DFT results

Compound	Space group	Case	Theory	Remark	net spin magnetisation per cell [Bohr magnetons]	Largest local spin magnetic moment μ_spin [Bohr magnetons]
InAl2P3	No. 156	neutral V_Al (site 2 of 2), 24-atom host supercell	DFT (r2SCAN)	doubtful: the moment doesn't fit the electron count, so bands are partly filled on this k-mesh	1.605	0.200
fluorite CaF2	-	neutral F_i, 24-atom host supercell	rSCAN	-	1	0.442